Simulation summary

crystal  space group  case  theory  remark  result
rhombohedral InGaPAs  R3m  aluminum-for-gallium substitution (Al_{Ga}), on 1 of 7 sublattice sites  PBEsol  -  lattice constant a 4.070 Å; lattice constant c 20.13 Å; mean distance from the doped site to its 4 nearest neighbours 2.449 Å; change in volume per atom 0.027 %
lanthanum monoselenide (LaSe)  -  film, in (110) orientation,, t ≈ 8 Å, outermost La atoms replaced with Lu  r2SCAN+SOC  -  density of states within about 0.2 eV of the Fermi level 0.591 states/eV per atom
hexagonal niobium disilicide  -  (0001) face, 4.4 Å thick film  LDA  -  density of states within about 0.2 eV of the Fermi level 0.560 states/eV per atom
B2 TiRu  Pm-3m  (110) surface, 10.9 Å film  PBEsol  doubtful: it includes the strain energy of another functional's geometry  surface energy 2.87 J/m2
hcp Mg  P63/mmc  -  PBE  doubtful  density of states within about 0.4 eV of the Fermi level 0.373 states/eV per atom
trigonal Ti₁₂Si₁₂C₂₃As  P3m1  -  PBE  doubtful: the moment doesn't fit the electron count, so bands are partly filled on this k-mesh  calculated widest gap near the Fermi level 0.746 eV; calculated gap between filled and empty levels 0.000 eV
trigonal ordered Sn₀.₂Si₀.₈C  P3m1  neutral native carbon interstitial (Cᵢ), cell size N_atoms = 30  HSE06@PBE  -  net spin moment of the cell 2 μB; largest spin moment on one atom 0.243 μB
hexagonal NiMoP₂  P6₃/mmc  -  PBE  -  formation energy -0.60 eV/atom
hexagonal ordered CdTe₀.₂₅Se₀.₇₅  P6₃mc  -  r2SCAN+D4  doubtful: it includes the strain energy of another functional's geometry  energy of mixing from CdTe and CdSe in the P63mc structure 7.080 meV/atom
monoclinic ordered Ge₁.₅Sn₁.₅N₄  C2  -  PBEsol  -  lattice constant a 9.979 Å; lattice constant b 7.179 Å; lattice constant c 6.978 Å
TaWTeS₃  -  nanosheet  PBEsol  doubtful  work function 5.10 eV
Hf2SSe2Te  Cm  sheet, 2 layers  LDA  -  work function 5.17 eV